DFT results

TaZr3N4 (space group R-3m), neutral zirconium vacancy (site 1 of 2), 32-atom cell, from the pure elements; hybrid DFT (HSE06) (remark: doubtful: it includes the strain energy of another functional's geometry); formation energy 2.56 eV
BiTl2YS4 (space group P2/m), neutral sulfur on the bismuth site, 32-atom cell, from the pure elements; DFT (LDA) (remark: doubtful: it includes the strain energy of another functional's geometry); formation energy 2.67 eV
PdCuLaSb2 (space group P4/nmm), neutral copper on the antimony site (4-fold site), 40-atom cell, from the pure elements; vdW-DF3-opt2 (remark: doubtful: it includes the strain energy of another functional's geometry); formation energy 0.35 eV
MoScO4F (space group C2/m), neutral scandium vacancy, 28-atom cell, from the pure elements; DFT-PBEsol (remark: doubtful: the cell isn't fully relaxed); formation energy 16.33 eV
Ag2Ba2Se3 (space group P-1), neutral silver vacancy (site 2 of 2), 28-atom cell, from the pure elements; DFT (r2SCAN); formation energy 0.95 eV
Zr3HfP4 (space group Pm-3m), neutral phosphorus on the hafnium site, 32-atom cell, from the pure elements; MACE-MPA-0 (machine-learned potential); formation energy 4.06 eV
Nb3WSe8, neutral Nb vacancy (site 1 of 3) in a sheet, 36-atom cell, from the pure elements; DFT-PBEsol; formation energy 5.12 eV
InHf3N (space group Cmcm), neutral hafnium vacancy (15-fold site), 30-atom cell, from the pure elements; r²SCAN+D3(BJ)-ATM (remark: doubtful: it includes the strain energy of another functional's geometry); formation energy 3.12 eV
Zn5CuHf6 (space group C2/m), neutral zinc vacancy (site 3 of 3), 24-atom cell, from the pure elements; hybrid DFT (HSE06) (remark: doubtful: it includes the strain energy of another functional's geometry); formation energy 1.99 eV
VWMoMn (space group F-43m), neutral Mo vacancy, 32-atom cell, from the pure elements; DFT (r2SCAN) (remark: doubtful: the cells may be in different spin or electronic states, so their differences needn't come from the stated change); formation energy 1.69 eV
Zr3Ge3N8 (space group Imm2), neutral interstitial lithium atom, 28-atom cell, from the pure elements; DFT-PBEsol; formation energy -0.80 eV
Mo5WC3 (space group Cm), neutral tungsten vacancy, 36-atom cell, from the pure elements; PET-OMat-S (machine-learned potential); formation energy 2.35 eV
LiSb3O8 (space group P2_1/c), neutral oxygen self-interstitial, 48-atom cell, from the pure elements; DFT-PBEsol (remark: doubtful: the cell isn't fully relaxed); formation energy 2.10 eV
SnNiCuAg (space group P2_1/m), neutral tin vacancy, 32-atom cell, from the pure elements; hybrid DFT (HSE06) (remark: doubtful: it includes the strain energy of another functional's geometry); formation energy 1.32 eV
Cu6YO8 (space group Fm-3m), neutral oxygen vacancy, 60-atom cell, from the pure elements; r²SCAN+D3(BJ)-ATM (remark: doubtful: it includes the strain energy of another functional's geometry); formation energy 2.45 eV
Ga2ZnRhSc4 (space group R-3m), neutral zinc on the gallium site, 32-atom cell, from the pure elements; PET-MAD-S 1.6 (machine-learned potential); formation energy 0.31 eV
NbHf2TiC4 (space group P2/m), neutral hafnium on the niobium site, 32-atom cell, from the pure elements; MACE-MPA-0 (machine-learned potential); formation energy -0.61 eV
Ti3CN2 (space group P4/nmm), neutral carbon vacancy, 48-atom cell, from the pure elements; DFT (r2SCAN); formation energy 1.30 eV
GaIn3N2As2 (space group Cmm2), neutral arsenic on the nitrogen site, 32-atom cell, from the pure elements; SevenNet-0 (machine-learned potential); formation energy -0.71 eV
GaCo3Sc2 (space group R-3m), neutral interstitial oxygen atom, 24-atom cell, from the pure elements; r²SCAN+rVV10 (remark: doubtful: it includes the strain energy of another functional's geometry); formation energy -4.70 eV
GaIn7Se8, neutral gallium on the selenium site (site 3 of 4) in a sheet, 32-atom cell, from the pure elements; DFT (r2SCAN); formation energy 3.36 eV
Sn2CoZr6 (space group P-62m), neutral tin vacancy, 27-atom cell, from the pure elements; DFT (r2SCAN); formation energy 3.46 eV
CeC3O6H3 (space group R3m), neutral hydrogen vacancy, 26-atom cell, from the pure elements; MACE-MPA-0 (machine-learned potential); formation energy 2.04 eV
Al4Cu4WTa3 (space group Cm), neutral tantalum vacancy (next to 7 Al, 5 Cu and 4 Ta), 36-atom cell, from the pure elements; PET-MAD-S 1.6 (machine-learned potential); formation energy 2.97 eV